First-principles data

W2S3Se (Cm), sheet, 3 layers
functional: PBE
remark: doubtful: it includes the strain energy of another functional's geometry
cleaving energy: -0.09 J/m2

W2MoS3Se3 (Cm), sheet, 2 layers
functional: MACE-MPA-0+D3(BJ) (machine-learned potential)
cleaving energy: 0.51 J/m2